a free-standing (001) film of 6 cation layers cut from polar orthorhombic (Pca21) HfO2, polar axis c, 1×2 cell, with 2 × (OH⁻ added on the positive face and H⁺ added on the negative face), doped with 1 Nb for Hf and 1 N for O per 52 Å² cell, dopants in the outermost cation layer at the polarization's negative face
functional: PBEsol on r2SCAN+rVV10 geometries
remark: not checked against measurements
Nb incorporation energy from monoclinic NbON with monoclinic HfO2 formed: -0.684 eV per Nb

substrate-free ZrO2 film with a thickness of 6 cation layers, cut parallel to the (001) plane of the polar Pca21 crystal, polar axis c, 1×2 cell, with 2 × (OH⁻ added on the positive face and H⁺ added on the negative face), doped with 1 Nb for Zr and 1 N for O per 53 Å² cell, dopants in the outermost cation layer at the polarization's negative face
functional: PBEsol on r2SCAN+rVV10 geometries
remark: not checked against measurements
Nb incorporation energy from monoclinic NbON with monoclinic ZrO2 formed: -0.587 eV per Nb